## Ti-Mo compound TiMo7 [P2/m, monoclinic], neutral molybdenum vacancy (site 1 of 4), 32-atom cell
GGA-PBEsol results
DOS within ~0.4 eV of EF: 0.716 states/eV per atom

## Sc-Zr-Al compound Sc2ZrAl5 [I4/mmm, tetragonal], neutral antisite zirconium on the scandium sublattice, 32-atom cell
MS-B86bl results
DOS within ~0.4 eV of EF: 0.475 states/eV per atom

## Zr-Ni-Ga compound ZrNiGa [P-62m, hexagonal], yttrium substituting for zirconium, 1 in 9
HISS results
DOS within ~0.4 eV of EF: 0.243 states/eV per atom

## YScRuAg [P4mm]
HSEsol results
DOS within ~0.4 eV of EF: 0.433 states/eV per atom

## ordered Zr2Ge0.5Si0.5 [P4/mcc, tetragonal], neutral hydrogen interstitial, 24-atom cell
LDA results
DOS within ~0.4 eV of EF: 0.536 states/eV per atom

## Sc6SiSe3S2 [C2/m, monoclinic], indium substituting for scandium (site 2 of 2), 1 in 18
HSE results
DOS within ~0.4 eV of EF: 0.344 states/eV per atom

## LaZn2Al2 [I4/mmm], Ga substituting for Al, 1 in 10
r²SCAN results
DOS within ~0.4 eV of EF: 0.297 states/eV per atom

## PtTeSe4 [C2/m, monoclinic], arsenic substituting for selenium (2-fold site), 1 in 24
N12 results
DOS within ~0.4 eV of EF: 0.377 states/eV per atom

## Sc-Zn compound ScZn2 [P-62m, hexagonal], neutral zinc vacancy (next to 6 Sc and 3 Zn), 27-atom cell
HISS results
DOS within ~0.4 eV of EF: 0.412 states/eV per atom

## Ge2Si3C2 [Cm]
r²SCAN results
DOS within ~0.4 eV of EF: 0.131 states/eV per atom

## tantalum titanium vanadium carbide (Ta3Ti2VC6) [P-1, triclinic]
r²SCAN+rVV10+SOC results
DOS within ~0.4 eV of EF: 0.344 states/eV per atom

## niobium tungsten molybdenum boride (NbW2MoB4) [Amm2, orthorhombic]
GGA-PBEsol results
remark: doubtful: the average over energy may be far from the value at the Fermi level itself, and can even change the other way
DOS within ~0.4 eV of EF: 0.375 states/eV per atom